Calculated properties

## Sc-Pd-Ag compound Sc2PdAg in No. 123, (111) surface
r2SCAN results
surface energy per unit area: 1.36 J/m²

## Ta-Nb-Mo compound Ta5Nb5Mo2 in No. 12, (30-1) surface
r2SCAN results
surface energy per unit area: 2.49 J/m²

## (10-11)-oriented Sr2Pb(AsO4)2 surface in No. 166
r2SCAN results
remark: perhaps lowered by a distortion
surface energy per unit area: 1.01 J/m²

## (121)-oriented cesium strontium bromide surface in No. 62
r2SCAN+rVV10 results
surface energy per unit area: 0.32 J/m²

## Ca2MnAlO5 in Ima2, (411) surface
r2SCAN results
surface energy per unit area: 1.45 J/m²

## Ti-W compound TiW7 in No. 229, (211) surface
r2SCAN results
surface energy per unit area: 3.65 J/m²

## (100)-oriented inverse perovskite Sc3AlN surface
r2SCAN results
surface energy per unit area: 1.52 J/m²

## (111)-oriented GeI2Cl surface in No. 12
r2SCAN+rVV10 results
surface energy per unit area: 0.11 J/m²

## (110)-oriented In7Ga24BN32 surface in No. 215
r2SCAN results
surface energy per unit area: 1.70 J/m²

## TlO(OH) in No. 31, (001) surface
r2SCAN results
remark: may be polar
surface energy per unit area: 0.71 J/m²

## NiAuIn2 in P-3m1, (11-20) surface, no spin
r2SCAN results
surface energy per unit area: 0.97 J/m²

## manganese iridium silicide MnIrSi in No. 62, (100) surface
r2SCAN results
surface energy per unit area: 1.85 J/m²

## Ca5Nb4O15 in P-3m1, (01-12) surface
r2SCAN+rVV10 results
remark: perhaps lowered by a distortion
surface energy per unit area: 1.04 J/m²

## TlBi2O6 in P42/mnm, (110) surface
r2SCAN results
surface energy per unit area: 0.66 J/m²

## hafnium nickel silicide HfNi6Si4 in No. 166, (10-14) surface, no spin
PBEsol results
surface energy per unit area: 2.18 J/m²

## Mg-Zn compound MgZn in No. 51, (001) surface
r2SCAN results
surface energy per unit area: 0.79 J/m²